First-principles data

crystal  space group  system  method  remark  log10 of the vacancy concentration per host atom required to trap 50% of the Cl at 100 °C  log10 of the vacancy concentration per host atom required to trap 50% of the Cl at 400 °C  log10 of the vacancy concentration per host atom required to trap 50% of the Cl at 800 °C
Ti₂AlC  P6₃/mmc, No. 194  bound Cl–vacancy pair, with the vacancy on the C site,  PBEsol on rescaled r2SCAN geometries  not checked against measurements  -34.5  -19.2  -12.1